DFT results

At the DFT (PBE) level, Ti$_{3}$VC$_{2}$N$_{2}$ in R$\bar{3}$m (+0.8% uniaxial deformation along [0001]) shows a strain averaged over the two transverse directions of -0.186 %.
According to DFT (PBE), α-cristobalite SiO2 in P41212 (-0.5% uniaxial strain along [001]) has a strain averaged over the two transverse directions of -0.017 %.